{"formula": "3C-SiC", "case": "gold substitutional on silicon (Au_{Si}), 3C polytype, charge +1, spin 1, about C1 symmetry, nucleus: C with 4 Si at 1.88 to 1.89 Å, 6.38 Å from the atom with the most spin", "xc": "HSE", "remark": "the ground state is unsure", "isotropic ¹³C hyperfine coupling a [MHz]": 6.39, "axial ¹³C hyperfine coupling b (A∥ = a + 2b) [MHz]": 1.74, "net spin on the atom (in its Voronoi cell) [electrons]": 0.031, "net s spin on the atom (in its PAW sphere) [electrons]": 0.002, "net p spin on the atom (in its PAW sphere) [electrons]": 0.018}
{"formula": "C", "sg": "Fd-3m", "case": "Mg on C's site next to interstitial H, charge +1, spin 1, about C3v symmetry, nucleus: C with 3 C at 1.47 to 1.53 Å and 1 Mg at 1.83 Å, with the most spin, mean of 3 alike", "xc": "HSE", "isotropic ¹³C hyperfine coupling a [MHz]": 29.1, "axial ¹³C hyperfine coupling b (A∥ = a + 2b) [MHz]": 25.1, "net spin on the atom (in its Voronoi cell) [electrons]": 0.403, "net s spin on the atom (in its PAW sphere) [electrons]": 0.017, "net p spin on the atom (in its PAW sphere) [electrons]": 0.270}